{"formula": "Sr-doped polar orthorhombic ZrO2 (Pca2₁) with Sr on 3.12% of cation sites and charge-compensating vacancies on 1.56% of O sites", "case": "(001) epitaxial film, -3% biaxial strain, alloy modeled by one Zr31SrO63 SQS", "xc": "DFT-PBEsol", "remark": "not checked against measurements", "mean static permittivity (at fixed strain)": 24.3, "static permittivity normal to the film (at fixed strain)": 27.9, "mean optical permittivity": 5.47, "static permittivity along the long axis a (at fixed strain)": 20.6, "static permittivity along b (at fixed strain)": 24.5, "static permittivity along the polar axis c (at fixed strain)": 27.9}
{"formula": "Hf0.5Zr0.5O2, tetragonal, S.G. P42/nmc, cation sites 6.25% Ga and 6.25% Ta", "case": "zero pressure, one Hf14Zr14Ga2Ta2O64 SQS", "xc": "DFT-r2SCAN", "remark": "the same calculation in r2SCAN+rVV10 missed its lab check; the tetragonal cell is distorted, and is tetragonal only on average; the cell is held, and may deform if free; functionals disagree widely", "mean static permittivity (at fixed strain)": 26.0, "lowest principal static permittivity (at fixed strain)": 16.7, "middle principal static permittivity (at fixed strain)": 29.9, "highest principal static permittivity (at fixed strain)": 31.5}